First-principles data

Calculations on Li$_3$Cu [Fm$\bar{3}$m] with PBEsol yield a shear modulus of 7 GPa and a Young's modulus E of 20 GPa.

Calculations on Li$_6$MgO$_4$ [Fd$\bar{3}$m] with r2SCAN yield a shear modulus of 63 GPa and a Young's modulus E of 151 GPa.

With r2SCAN, we obtain for Nd$_2$MgNi$_2$ [P4/mbm] a shear modulus of 25 GPa and a Young's modulus E of 67 GPa.

Calculations on Nb3Re2Sb2 [I4/mmm] with r2SCAN yield a shear modulus of 30 GPa and a Young's modulus E of 75 GPa.